First-principles data

r²SCAN gives PdPt2Cu9 (P4/mmm, #123) a DOS at EF of 0.38 per eV per atom.

r²SCAN shifted to the HSE06 gap gives Gd2Ti2O7 (Cmc21, #36) a photon energy hν at the 1 per micron onset of direct absorption of 5.05 eV, a calculated energy difference ΔE (absorption onset minus band gap) of 0.27 eV, a photon energy hν at the 10 per micron onset of direct absorption of 5.36 eV, a 589 nm absorption coefficient due to k-conserving transitions of 0.00 per μm and an ideal PCE at 0.5 μm absorber thickness (direct transitions only) of 0.0 %.